r2SCAN+U gives Mo₂Al₂BiSmO₁₂ [P-3] a shear modulus of 72 GPa and a Young's modulus of 188 GPa.